Si(100) 2×1 with both atoms of every dimer bearing one H, etch step (*O)2(*SiH)SiH + H2O2(g) → (*O)2SiH(OH) + *SiH(OH) (H2O2 breaking the Si-Si dimer bond; O inserted in two of its back bonds), 1.18 nm² cell by r2SCAN+rVV10 (remark: not checked against measurements) => initial-state adsorption energy E_ads (negative values indicate binding) -0.35 eV, reaction energy referenced to the separated reactants -6.04 eV
α-quartz SiO2(0001) with 9.7 geminal silanols per nm², etch step (*O)2SiF2 + HCl(g) → (*O)SiClF2 + *OH (HCl breaking the Si-O back bond), 1.44 nm² cell by r2SCAN+rVV10 (remark: not checked against measurements) => initial-state adsorption energy E_ads (negative values indicate binding) -0.54 eV, reaction energy referenced to the separated reactants 0.66 eV, ΔE_rxn (separated reactants → product, most favourable site found) 0.14 eV